First-principles data

Calculations on Ni3Zn (space group Pm-3m, cubic) with r²SCAN yield a formation energy from the elements of -0.10 eV per atom. Calculations on Ni3MoO4(TeO3)2 (space group P2_12_12_1, orthorhombic) with r²SCAN+U shifted to the HSE06 gap yield an index of refraction along a at a wavelength of 589 nm of 2.14, a refractive index n along [010] at λ = 589 nm of 2.10 and a real part of the refractive index for E ∥ c at 589 nm of 2.06.